First-principles data

At the r2SCAN meta-GGA level, Ce2HfO5 (Pnma) shows a computed Eg of 0.8 eV.

At the HSE06 hybrid DFT level, Al2 Bi1 La1 O6 (R3, No. 146) shows a computed Eg of 4.6 eV.

At the HSE06 hybrid DFT level, Cu1 Rb3 Si4 (Pmmn, No. 59) shows a computed Eg of 1.6 eV.

According to HSE06 hybrid DFT, In2 N1 Sr4 (I41/amd, No. 141) has a computed Eg of 0.0 eV.

At the HSE06 hybrid DFT level, Ge2 Hg1 Li4 O7 (Cc, No. 9) shows a computed Eg of 3.7 eV.

At the DD-r2SCANH with spin-orbit coupling level, Ca1 In2 N4 Sn1 (Pmn21, No. 31) shows a computed Eg of 1.8 eV.

At the r2SCAN meta-GGA level, AcRuGe (P4/nmm) shows a computed Eg of 0.0 eV.

At the HSE06 hybrid DFT level, As2 Rb6 Te1 Zn1 (R-3m, No. 166) shows a computed Eg of 1.4 eV.

At the r2SCAN meta-GGA level, Nb1 Pd2 Rh3 (C2/m, No. 12) (nonmagnetic calculation) shows a computed Eg of 0.0 eV.

According to r2SCAN meta-GGA, HfTaNbC3 (Imm2) has a computed Eg of 0.0 eV.

According to HSE06 hybrid DFT, Be8 Hg30 Pb1 Se40 Tc1 (P1, No. 1) has a computed Eg of 0.5 eV.

At the PBE0 level, B2 Hf1 O5 (P21/c, No. 14) shows a computed Eg of 7.1 eV.